{"formula": "TaNiIr2", "sg": "#119", "xc": "DFT-HSE06", "electronic DOS in a window of about ±0.2 eV centered on the Fermi energy [states/eV per atom]": 0.822, "⟨vF⟩ [10⁵ m/s]": 2.689}